Computed values

Within transition-state theory on optB88-vdW//r2SCAN+rVV10, the reaction [C2H2N3]* + Ru(EtCp)2 → EtCp* + [C2H2N3]Ru(EtCp) (Ru(EtCp)2 = bis(ethylcyclopentadienyl)ruthenium) at a full inhibitor layer of 1,2,4-triazole (bound by triazole + NH2* → C2H2N3* + NH3; 3.4 per nm²), less one molecule per cell, on amorphous Si3N4 with 4.3 NH2 and 4.3 NH per nm² (1.16 nm² cell, gas at 10 Pa) (remark: not checked against measurements; from a constrained structure, not a true saddle; its edge-sharing tetrahedra may be unusually reactive; one patch of a glass that a learned potential made; the slab has a lower form; with estimated vibrations) is found to have a log10 of the first-order rate constant for reaction of the adsorbed species, in s⁻¹, at 250 °C of -38.5. Within a mean-field microkinetic model on RPBE//rev-vdW-DF2 (worse than guessing on published processes), thermal ALD of CuAl2 on Al-terminated θ-CuAl2(001) from Cu(acac)2, then Al(C2H5)3 (doses: 10 Pa for 2 s then 100 Pa for 10 s, with 5 s purges, acac: acetylacetonate) (remark: this model missed its lab check; the precursor already loosens a ligand as it lands; the model has no sink for the precursor's carbon, so any that stays limits growth; saturation is unsure, as dense layers rebuild the surface; no growth of CuAl2, with solid Al2O3 favoured; that may be false, as this functional puts deposition too far uphill) is found to have a net Al atom uptake per ALD cycle at 400 °C of 0.00 atoms/nm² and a net Cu atom uptake per ALD cycle at 400 °C of 0.00 atoms/nm². Within r2SCAN+rVV10 with PBEsol's Born charges and ε∞, rutile TiO₂ with 2 Ti replaced by W, plus 1 Ti vacancy, per 8 formula units (lowest arrangement found, stress-free, space group C2/m, the ideal rutile cell's axes a ≤ b, single domain at 0 K and fixed strain) (remark: this method missed its lab check; its symmetry isn't settled; undoped rutile TiO2 comes out much too soft) is found to have a secant permittivity along b between ±1 MV/cm of 93.1, a b-axis polarization induced by an electric field of 1 MV/cm of 8.16 μC cm⁻² and a b-axis energy storage density (ESD) at 1 MV/cm of 3.97 J/cm³. Within r2SCAN on r2SCAN+rVV10 geometries, a C atom (bonded to H and 2 C, and to Al of the surface) of intact adsorbed ZrCp(NMe2)3 on bare α-Al₂O₃ (0001) substrate (coverage 0.73 per nm²) (remark: partly dissociated, with a bond stretched by over 18%; at best metastable, as a reacted form is lower) is found to have a ground-state QTAIM charge of C of -0.41 e, a final-state partial charge on C from Bader analysis, including the charge of the core hole of -1.39 e and an increase in the adsorbate's Bader electron population with the core hole (an overestimate of the charge transfer) of 0.16. ZrGa2-type Al₂Ti (r2SCAN structure, axes a < c < b) was studied in PBEsol + Boltzmann transport with a constant relaxation time (remark: the same calculation in r2SCAN missed its lab check on Hall coefficients for a constant mean free path), where its ordinary R_H at 295 K (H ∥ a, low-field limit, negative if electron-like) equals -6.80 ×10⁻¹⁰ m³/C, its ordinary low-field Hall coefficient R_H for B ∥ b at 295 K (negative for electrons) equals -3.14 ×10⁻¹⁰ m³/C, its initial slope dρ_H/dB of the ordinary Hall resistivity at 295 K for B ∥ c (negative if electron-like) equals 0.357 ×10⁻¹⁰ m³/C and its ordinary Hall effect (OHE) coefficient averaged over orientations at 295 K (weak field, negative for electrons) equals -3.19 ×10⁻¹⁰ m³/C. LaRh (Cmcm) (r2SCAN structure, axes a < c < b) was studied in PBEsol, where its mean Fermi velocity v_F equals 5.14 ×10⁵ m/s. A Ga atom (bonded to 4 O; 3.50 Å from the defect) at an O vacancy holding one H (charge +1; as H on metal; the missing O was bonded to 2 In and 1 Ga; nearest metals In at 2.1 Å, In at 2.4 Å, Zn at 2.6 Å, Ga at 2.7 Å and Zn at 3.1 Å) in In-Ga-Zn oxide (amorphous, 2:1:1 metal atomic ratio) was studied in HSE06 on r2SCAN geometries (remark: such values missed their lab check; a learned potential made the glass), where its C_Q(⁷¹Ga) equals -20.8 MHz. Within PBE0-D3(BJ), the gas-phase reaction InH2(OSiMe3) → InH2 + OSiMe3 is found to have an In-O bond distance to the departing ligand in the reactant complex of 1.986 Å, a summed Wiberg-Mayer bond order to the departing ligand of 0.77, a relaxed force constant of the bond that breaks of 286 N/m, a net Bader charge on the leaving group in the reactant of -0.68 e and a D_e (frozen fragment geometries) of 408 kJ mol⁻¹.